According to rev-vdW-DF2, a nanosheet of TaS2 (2L, θ = 180°, S atop S) has a mean density of states in a window of roughly ±0.2 eV centred on EF of 0.799 states/eV per atom and an interlayer binding energy of the bilayer of 0.252 J/m2.
According to LDA, a nanosheet of HfBiTe (2L, θ = 180°, Te atop Hf) has a mean density of states in a window of roughly ±0.2 eV centred on EF of 0.455 states/eV per atom and an interlayer binding energy of the bilayer of 0.350 J/m2.
According to LDA, a nanosheet of Ni3GaTe2 has a mean density of states in a window of roughly ±0.2 eV centred on EF of 0.604 states/eV per atom.